First-principles data

Hf2TiSnS8 [P3m1, #156], neutral S vacancy (site 4 of 8), 36-atom host supercell, chemical potentials taken from the elemental phases by r2SCAN+D3(BJ) → defect formation enthalpy ΔHf 1.85 eV
Au6Cu [P4/mmm, #123], neutral interstitial C atom, supercell of 28 atoms, under copper-rich conditions by r2SCAN (remark: doubtful) → defect formation enthalpy ΔHf 3.67 eV